crystal, symmetry, system, functional, remark, result
V5Se8, C2/m, "(20-1) surface, slab: large", RPBE, -, RPBE adsorption energy of Cl -2.08 eV
Ti3NbAl2, P-3m1, (11-20) surface, RPBE, -, RPBE adsorption energy of Cl -2.382 eV
LaAl2Si2 (lanthanum aluminum silicide), #164, "(0001) facet, slab: large", RPBE, -, RPBE adsorption energy of Cl -1.385 eV
AlGe, Pbca, "(010) surface, slab: large", RPBE, -, RPBE adsorption energy of Cl -0.96 eV; E_ads of OH (RPBE) -0.54 eV; DFT-RPBE adsorption energy of atomic chlorine minus that of OH -0.428 eV
GaMo4Se4S4(100) surface, #216, slab: large, RPBE, -, RPBE adsorption energy of Cl -0.04 eV
LaZn11 intermetallic, #141, (210) facet, RPBE, relaxed again to a volume 8% larger than its try's, RPBE adsorption energy of Cl -1.61 eV; E_ads of OH (RPBE) -1.04 eV; DFT-RPBE adsorption energy of atomic chlorine minus that of OH -0.572 eV
Mg3TiO4 (magnesium titanium oxide), #221, (100) facet, RPBE, -, RPBE adsorption energy of Cl -2.59 eV
FeCoAl2 intermetallic, #123, (111) facet, RPBE, -, RPBE adsorption energy of Cl -1.007 eV
Ti5Al2C3, R-3m, "(01-12) surface, slab: large", RPBE, -, RPBE adsorption energy of Cl -2.067 eV